Simulation summary

Crystal & Case & Theory & Remark & ΔE$_{onset}$ (O K-edge XAS, relative to the same atom without the defect) [eV] & Shift of the intensity-weighted mean energy of the O K-edge absorption vs. the same atom with the defect absent [eV] \\
\hline
amorphous InGaZnO4 of low density (4.75 g/cm³) & O atom (neighbours Ga at 1.83 Å (which has 4 O), Zn at 1.86 Å (3 O), Ga at 1.92 Å (3 O); 2.27 Å from the defect) at an O vacancy (charge 0; the missing O was bonded to 1 In, 1 Ga and 1 Zn; nearest metals Ga at 1.5 Å, In at 1.9 Å, Zn at 2.2 Å, Ga at 3.3 Å and Ga at 3.4 Å) & LAK with a full core hole on r2SCAN geometries & such values missed their lab check; a learned potential made the glass & -0.12 & 0.15 \\